DFT (PBE) predicts that CaCuF4 (I4/mcm, No. 140) has a net moment of 0.17 μB per atom.

PBE+U predicts that LiMn3Fe4O12 (Im-3, No. 204) has a net moment of 1.50 μB per atom.

r2SCAN meta-GGA predicts that CoGaO3 (Cmcm, No. 63) has a net moment of 0.00 μB per atom.

rev-vdW-DF2 gives MnI2 (manganous iodide) (C2/m, No. 12) (-0.8% uniaxial strain along [010]) a net moment of 0.00 μB per atom.

r2SCAN meta-GGA gives a sheet of CuCl2 (-3% uniaxial strain in its plane, at right angles to a shortest lattice vector) (remark: doubtful) a net moment of 0.33 μB per atom.

DFT (PBEsol) gives Sr3TiRuO7 (I4mm, No. 107) (remark: doubtful) a net moment of 0.03 μB per atom.

LAK gives Cr2MnFe (P4/mmm, No. 123) a net moment of 0.69 μB per atom.

DFT (PBEsol) gives PbTi2ZrO6 (I-42m) a net moment of 0.11 μB per atom.

SCAN gives Co2Ir (I4/mmm, No. 139) (at 10 GPa) a net moment of 0.00 μB per atom.

PBE+U gives EuPt2B (P6222) a net moment of 1.76 μB per atom.

DFT (PBEsol) gives Co5PdGe2Si (Amm2, No. 38) (on the lattice of Pt5PdGe2Si) a net moment of 0.58 μB per atom.

PBE+U predicts that VOF (P21) has a net moment of 0.67 μB per atom.